Compound  Space group  Theory  Remark  Result
tetragonal CaTi₂In₄  #139  PET-OMat-S (machine-learned potential)  -  arithmetic mean of the Voigt and Reuss shear moduli 30.82 GPa; VRH Young's modulus 79.04 GPa; single-crystal elastic constant C11 90.39 GPa; single-crystal elastic constant C12 45.75 GPa; single-crystal elastic constant C13 46.35 GPa; single-crystal elastic constant C33 87.51 GPa
orthorhombic Ir₄CuAl₃  #47  SG4  -  computed band-gap energy 0.0 eV
trigonal Ta₃Ru₂CN₄  #156  HSE12s  -  DOS within ~0.2 eV of EF 0.497 states/eV per atom
tetragonal CrCo₈  #139  LDA  doubtful  magnetic moment 0.9 Bohr magnetons per atom
monoclinic YSc₂AlN₄  #12  PET-OMat-S (machine-learned potential)  -  lowest optical phonon frequency at Γ (imaginary shown as negative) -72.02 cm-1
tetragonal Pb₄SnS₃Se₂  #139  r²SCAN  -  computed minimum vertical band gap 0.360 eV
orthorhombic Sr₃Sn₂O₇  #63  PBEsol  -  computed band-gap energy 2.4 eV
tetragonal Na₅Co₂S₄Br  #107  PBEsol  doubtful  direction-averaged hole mass mh (harmonic mean) 1.175 m_0